{"compound": "OH-covered wurtzite CoO(0001) (5.7 bridging OH/nm²) as a model for the native oxide on Co", "system": "reaction Ru(tmm)(CO)3 → C7H5O3Ru* + H* (by C-H scission, and then H2O leaves to the gas; Ru(tmm)(CO)3 = tricarbonyl(trimethylenemethane)ruthenium) at a full inhibitor layer of (dimethylamino)trimethylsilane (bound by SiMe3(NMe2) + H* → SiC3H9* + C2H7N; 2.8 per nm²), A = 1.40 nm² per cell", "method": "r2SCAN+rVV10", "remark": "an unconfirmed saddle", "Bader charge of the reacting Co atom at the transition state [e]": 1.21, "Bader charge of the reacting O atom at the transition state [e]": -1.23, "Bader charge of the reacting C atom at the transition state [e]": -0.50, "Bader charge of the reacting H atom at the transition state [e]": 0.47}
{"compound": "pristine Co(0001)", "system": "reaction Si(nPr)(OMe)3 → C6H15O3Si* + H* (by C-H scission; Si(nPr)(OMe)3 = trimethoxy(propyl)silane), A = 1.47 nm² per cell", "method": "r2SCAN+rVV10", "Bader charge of the reacting Co atom at the transition state [e]": 0.08, "Bader charge of the reacting C atom at the transition state [e]": -0.98, "Bader charge of the reacting H atom at the transition state [e]": -0.15}